an isolated pair of neutral Ne and Re atoms (lowest electronic state found, relative to the separate atoms) was studied in scalar-relativistic r2SCAN (remark: not checked against measurements; lacks spin-orbit coupling, which matters here), where its interaction energy at a separation of 0.9 Å equals 124.8 eV, its interaction energy at a separation of 1 Å equals 80.15 eV, its interaction energy at a separation of 1.1 Å equals 51.98 eV, its interaction energy at a separation of 1.2 Å equals 33.91 eV, its interaction energy at a separation of 1.3 Å equals 21.77 eV and its interaction energy at a separation of 1.4 Å equals 14.19 eV.

extra H atom at an interstitial site near the amorphous HfO2/amorphous InGaZnO4 interface (host a-HfO2, depth from interface 1: 5.2 Å, bonded neighbors: 1 O at q = +1, 2 Hf at q = -1, Fermi level: VBM of a-InGaZnO4, reservoir: H2 molecules) was studied in HISS (remark: one site in one model; not converged with the cell's size; not checked against measurements), where its formation energy (q = -1) equals 4.74 eV.

the reaction NH2NH* → NH2* + NH* on Mo/N-terminated β-Mo2N(001) was studied in rev-vdW-DF2, where its d_TS(N–N) of the breaking bond equals 1.92 Å, its imaginary frequency of the transition state (magnitude, rigid slab) equals 494 cm⁻¹, its net Bader charge of the adsorbate at the transition state equals -0.76 e and its ZPVE correction to the forward barrier height equals -0.12 eV.

Within r2SCAN+rVV10, oxygen-deficient Zn-doped rutile TiO2 (1 Ti-site Zn and 1 O vacancy in 12 f.u.) (lowest in energy of the configurations tested, no applied stress, space group Pm) (remark: not checked against measurements) is found to have an average Ti bond length of 1.939 Å, a length of the shortest bond to any titanium atom of 1.747 Å, a Ti effective coordination number of 5.6, a largest deviation of Ti from its ideal lattice site of 0.37 Å, an average Zn bond length of 1.989 Å and a length of the shortest bond to any zinc atom of 1.950 Å.